DFT results

r2SCAN+D3(BJ) gives C4H6Se4 (P2_1/c) (remark: doubtful: the cell's symmetry or starting geometry may have kept it from a lower structure) an E_f of 0.12 eV per atom.

vdW-DF gives AlMo (C2/m) a DOS near E_F (about ±0.2 eV) of 0.658 states/eV per atom.

Stillinger-Weber (force field) predicts that ordered Zn0.6Hg0.4S0.8Te0.2 (Imm2) ((001)-plane biaxial strain: -0.8%) has an E(ε) − E(0) of 0.943 meV atom⁻¹ and a mean in-plane stress σ_∥ (positive = tensile) of -0.796 GPa.

r²SCAN predicts that Nb2V2PdIn (Cmm2) has a theoretical energy gap of 0.00 eV.

GGA-PBEsol predicts that Mn4NiAl5 (P4/mmm) ((100)-plane biaxial strain: -2%) has a theoretical energy gap of 0.00 eV.

r²SCAN gives TaNb6MoC4 (P3m1) an a of 3.123 angstrom, a c-axis length of 19.70 angstrom, a mass density of 8.806 g cm⁻³ and an average distance from each atom to its closest neighbor of 2.181 angstrom.

HSE12+SOC gives CuZnGa2 (Cmcm) (-1% biaxial strain in the (010) plane) a theoretical energy gap of 0.00 eV.

revPBE0 predicts that BiInF6 (R-3) has a theoretical energy gap of 6.60 eV.